Simulation summary

When InAlP₂ (P-4m2) with 3.12% of the P sites occupied by S (6.8×10²⁰ cm⁻³) (chemically ordered alloy, periodic neutral impurities, r2SCAN lattice of the undoped host, spin-orbit coupling neglected) is calculated with r2SCAN (remark: not checked against measurements), the Fermi-surface band velocity as a fraction of the undoped band's, corrected for folding by the dopant superlattice is 0.98, the Fermi-surface spectral weight of the unfolded band is 85 %, the sulfur admixture in the band at the Fermi energy is 3.8 % and the projected weight of the undoped band on the atom to be replaced, at the Fermi surface is 1.2 %.
When S-doped In₂O₃ (Ia-3, 9.5×10²⁰ cm⁻³, 2.08% of O sites substituted) (without spin-orbit coupling, periodic arrangement of neutral dopant atoms, undoped bulk r2SCAN cell dimensions) is calculated with HSE06 on r2SCAN geometries (remark: not checked against measurements), the doped-to-undoped conduction band velocity ratio at the filling level for one electron per dopant, corrected for supercell band folding is 1, the spectral weight retained by the unfolded CB at the energy that one electron per dopant would fill it to is 97 %, the projection of the conduction band onto S atoms at the Fermi energy for one electron per dopant atom is 1.3 % and the projected weight of the undoped conduction band on the atom to be replaced, at the level one electron per dopant would reach is 1.0 %.
When F-43m AlAs containing 6.8×10²⁰ cm⁻³ of Te_As defects (3.12% of As sites) (without spin-orbit coupling, periodic arrangement of neutral dopant atoms, undoped bulk r2SCAN cell dimensions) is calculated with TASK on r2SCAN geometries (remark: not checked against measurements), the Fermi-surface band velocity as a fraction of the undoped band's, corrected for folding by the dopant superlattice is 1.02, the Fermi-surface spectral weight of the unfolded band is 91 %, the tellurium admixture in the band at the Fermi energy is 3.4 % and the projected weight of the undoped band on the atom to be replaced, at the Fermi surface is 1.4 %.
We ran r2SCAN on Pb-doped In₂O₃ (Ia-3, 4.8×10²⁰ cm⁻³, 1.56% of In sites substituted) (periodically repeated neutral dopants, site with 6 O neighbors and point symmetry 2, r2SCAN lattice constants of the pristine host, no SOC) (remark: not checked against measurements; another form is close in energy, and other methods may prefer it; the mass is rough, as the band is strongly mixed) and found that its Fermi-surface band velocity as a fraction of the undoped band's, corrected for folding by the dopant superlattice is 0.77.
We ran r2SCAN on r2SCAN+rVV10 geometries on 2H-WS2 (P63/mmc) with Se on 2.08% of the S sites (7.7×10²⁰ cm⁻³) (bulk layered crystal, periodic array of neutral dopants, at the undoped r2SCAN+rVV10 lattice, no spin-orbit coupling) (remark: not checked against measurements) and found that its doped-to-undoped conduction band velocity ratio at the filling level for one electron per dopant, corrected for supercell band folding is 1, its spectral weight retained by the unfolded CB at the energy that one electron per dopant would fill it to is 100 %, its projection of the conduction band onto Se atoms at the Fermi energy for one electron per dopant atom is 0.7 % and its projected weight of the undoped conduction band on the atom to be replaced, at the level one electron per dopant would reach is 0.5 %.
We ran LAK on r2SCAN geometries on P6_3mc ZnO with a substitutional P_Zn concentration of 5.9×10²⁰ cm⁻³ (1.39% of Zn sites) (without spin-orbit coupling, r2SCAN cell size and shape kept as before doping, periodically spaced neutral dopants, local point group 3m) (remark: not checked against measurements) and found that its Fermi-surface band velocity as a fraction of the undoped band's, corrected for folding by the dopant superlattice is 0.99, its Fermi-surface spectral weight of the unfolded band is 94 %, its phosphorus admixture in the band at the Fermi energy is 0.4 % and its projected weight of the undoped band on the atom to be replaced, at the Fermi surface is 0.6 %.
We ran LAK on r2SCAN geometries on GaP (F-43m) with Cd on 3.12% of the Ga sites (7.7×10²⁰ cm⁻³) (periodic array of neutral dopants, at the undoped r2SCAN lattice, no spin-orbit coupling) (remark: not checked against measurements) and found that its Fermi-surface band velocity as a fraction of the undoped band's, corrected for folding by the dopant superlattice is 0.95, its Fermi-surface spectral weight of the unfolded band is 80 %, its cadmium admixture in the band at the Fermi energy is 5.1 % and its projected weight of the undoped band on the atom to be replaced, at the Fermi surface is 0.8 %.
When cubic BN (F-43m) with Se at 6.25% of the N positions and a dopant density of 5.3 × 10²¹ /cm³ (without spin-orbit coupling, periodic arrangement of neutral dopant atoms, undoped bulk r2SCAN cell dimensions) is calculated with TASK on r2SCAN geometries (remark: not checked against measurements), the Fermi-surface band velocity as a fraction of the undoped band's, corrected for folding by the dopant superlattice is 1, the Fermi-surface spectral weight of the unfolded band is 84 %, the selenium admixture in the band at the Fermi energy is 11 % and the projected weight of the undoped band on the atom to be replaced, at the Fermi surface is 2.1 %.
We ran TASK on r2SCAN geometries on Ta-substituted InGaZnO₄ (R3m, 11.1% of the Zn sublattice, 1.4×10²¹ cm⁻³) (gallium and zinc occupying different crystal layers, neutral dopant superlattice, r2SCAN cell parameters of the undoped host, site symmetry m (Cs), SOC excluded) (remark: not checked against measurements; another form is close in energy, and other methods may prefer it) and found that its Fermi-surface band velocity as a fraction of the undoped band's, corrected for folding by the dopant superlattice is 1, its Fermi-surface spectral weight of the unfolded band is 91 %, its tantalum admixture in the band at the Fermi energy is 4.2 % and its projected weight of the undoped band on the atom to be replaced, at the Fermi surface is 1.1 %.